DFT results

With DFT-PBE, we obtain for orthorhombic ordered Hf0.25Zr0.5Ti0.25N [No. 25] (under biaxial strain of -1% in the (001) plane) a density of states within about 0.2 eV of the Fermi level of 0.271 states/eV per atom.
Calculations on AgTlTe [Pnma] with DFT-PBEsol yield a shear modulus (Hill average) of 12.05 GPa, a Young's modulus (Hill average) of 33.24 GPa, a Poisson's ratio (Hill average) of 0.380, a longitudinal speed of sound in a polycrystal of 2.615 km/s and a transverse speed of sound in a polycrystal of 1.152 km/s.
With rev-vdW-DF2, we obtain for hexagonal phosphorus tribromide [No. 173] (under biaxial strain of +1% in the (0001) plane) an energy relative to the unstrained cell of 0.059 meV/atom and a mean in-plane stress, positive in tension of 0.110 GPa.
With PW91, we obtain for AgGaSeTe [Cc] (+2.4% biaxial strain in the (001) plane) (remark: doubtful: the gap is so narrow that the bands may be inverted) a hole mass (harmonic mean over directions) of 0.081 m_e.
With DFT-PBEsol, we obtain for monoclinic ordered GeS0.5Te0.5 [No. 8] a theoretical smallest direct gap of 0.419 eV.
With DFT-r2SCAN, we obtain for trigonal AuSbCl2I2 [No. 156] (at 3 GPa) a theoretical band gap of 0.0 eV.
With DFT-PBE, we obtain for rhombohedral GeHfN2 [No. 166] a lowest optical phonon at the zone centre (negative if imaginary) of -160.2 cm⁻¹.
With DFT-PBEsol, we obtain for monoclinic CoPdSi2 [No. 4] (uniaxially strained by +1.2% along [100]) a lattice constant a of 4.656 Å, a lattice constant b of 4.602 Å, a lattice constant c of 4.590 Å, a density of 7.485 g/cm³, a mean distance to the nearest neighbour of 2.383 Å and a shortest distance from Co to its first shell of neighbours of 2.350 Å.
With MACE-MPA-0 (machine-learned potential), we obtain for α-silicon nitride (under biaxial strain of +1% in the (11-20) plane) an energy relative to the unstrained cell of 3.017 meV/atom and a mean in-plane stress, positive in tension of 4.486 GPa.
Calculations on hexagonal ZrCo6Ge6 [No. 191] (shear strain of +6.75% between the [0001] and [1-100] directions) with DFT-PBE yield a mean distance to the nearest neighbour of 2.408 Å, a shortest distance from Co to its first shell of neighbours of 2.351 Å and a longest distance from Co to its first shell of neighbours of 2.693 Å.
Calculations on cubic CoCu [No. 221] with SevenNet-0 (machine-learned potential) yield a volume of 11 Å³ per atom.
With DFT-PBEsol, we obtain for trigonal MnVCS [No. 156] (under biaxial strain of +2.4% in the (0001) plane) a volume of 11 Å³ per atom.
With DFT-PBEsol, we obtain for cubic lutetium pyrosilicate [No. 227] a static dielectric constant of 17.
With SevenNet-l3i5 (machine-learned potential), we obtain for rhombohedral Li2FeNi3O8 [No. 166] (under biaxial strain of +0.75% in the (0001) plane) an energy relative to the unstrained cell of 0.651 meV/atom and a mean in-plane stress, positive in tension of 1.412 GPa.
With DFT-r2SCAN, we obtain for orthorhombic Ti3MoCN [No. 44] (uniaxially strained by +1.5% along [010]) a density of states within about 0.2 eV of the Fermi level of 0.430 states/eV per atom, an energy relative to the unstrained cell of 2.898 meV/atom and a uniaxial stress, positive in tension of 4.811 GPa.
Calculations on orthorhombic TiTaNbRu3 [No. 25] (under biaxial strain of -1.5% in the (001) plane) with DFT-PBEsol yield a lattice constant a of 3.003 Å, a lattice constant b of 6.003 Å, a lattice constant c of 9.893 Å, a density of 11.64 g/cm³, a mean distance to the nearest neighbour of 2.644 Å and a shortest distance from Ta to its first shell of neighbours of 2.627 Å.
With DFT-PBEsol, we obtain for monoclinic Li4YNbO6 [No. 5] a formation energy of -2.7 eV per atom.
Calculations on hexagonal Nb4VC2N3 [No. 187] (uniaxially strained by -2.25% along [11-20]) with PET-MAD-S 1.6 (machine-learned potential) yield an energy relative to the unstrained cell of 7.891 meV/atom and a uniaxial stress, positive in tension of -10.75 GPa.
With BLYP, we obtain for cristobalite-type aluminium phosphate [No. 82] a theoretical band gap of 5.6 eV. In the lab, AlPO4 (phase not stated) shows an optical gap of 8.1 eV.
With MACE-MPA-0 (machine-learned potential), we obtain for rhombohedral InSbNAs [No. 160] (remark: doubtful: it relaxed to a cell whose proportions differ from the given one's by over 8%) a formation energy of 0.3 eV per atom.
Calculations on orthorhombic ordered Ta0.25Nb0.75N [No. 25] ((001) biaxial strain, ε_∥ = -3%, ε_⊥ = 0) with DFT-PBE yield a density of states within about 0.2 eV of the Fermi level of 0.189 states/eV per atom and a mean in-plane stress, positive in tension of -26.77 GPa.
With PBE0, we obtain for trigonal ordered Hg0.5Zn0.5S [No. 156] a theoretical smallest direct gap of 2.189 eV.
With DFT-PBE, we obtain for monoclinic ordered Sc0.75In0.25N [No. 12] (under biaxial strain of +2% in the (001) plane) an energy relative to the unstrained cell of 10.14 meV/atom and a mean in-plane stress, positive in tension of 6.682 GPa.
Calculations on trigonal AlBN2 [No. 156] (uniaxially strained by -1% along [11-20]) with DFT-PBEsol yield a volume of 8 Å³ per atom.